{"formula": "FeRh2Al3", "sg": "P4/mmm", "case": "(110) surface, 8.3 Å film", "xc": "GGA-PBEsol", "mean distance to the closest neighbouring atom [Å]": 2.494, "extent of the slab's atomic coordinates along the surface normal [Å]": 6.492, "shortest interatomic distance d_min [Å]": 2.420}
{"formula": "BaMg2Zn2Ge2 (11-20) surface", "sg": "R-3m", "case": "6.7 Å thick layer", "xc": "r²SCAN", "mean distance to the closest neighbouring atom [Å]": 2.745, "extent of the slab's atomic coordinates along the surface normal [Å]": 4.848, "shortest interatomic distance d_min [Å]": 2.553}
{"formula": "InGa4PAs4 (010) surface", "sg": "Imm2", "case": "8.1 Å thick layer", "xc": "r²SCAN", "mean distance to the closest neighbouring atom [Å]": 2.432, "extent of the slab's atomic coordinates along the surface normal [Å]": 6.848, "shortest interatomic distance d_min [Å]": 2.330}
{"formula": "CaOBr", "sg": "C2/m", "case": "sheet, 2 layers", "xc": "HSE06+D3", "mean distance to the closest neighbouring atom [Å]": 2.247, "height difference Δz between the highest and lowest atoms [Å]": 15.56, "mean interlayer d-spacing [Å]": 9.460}